Simulation summary

| compound | symmetry | case | functional | remark | result |
|---|---|---|---|---|---|
| Tl2SrPbBr6 | R3 | - | SevenNet-l3i5 (machine-learned potential) | - | ΔE$_{f}$ -1.36 eV per atom |
| Al$_{7}$P$_{2}$As$_{3}$N$_{2}$ | R3m, No. 160 | - | DFT-r2SCAN | without LO-TO splitting | maximum zone-center phonon frequency (no LO-TO splitting) 708 1/cm |
| MgCdSSe | P3m1, No. 156 | at 3 GPa | DFT-r2SCAN | - | V/N 24.6 Å³/atom |
| SrAgSi$_{3}$ | I4mm, No. 107 | - | PET-OMAD-S (machine-learned potential) | without LO-TO splitting | maximum zone-center phonon frequency (no LO-TO splitting) 336 1/cm |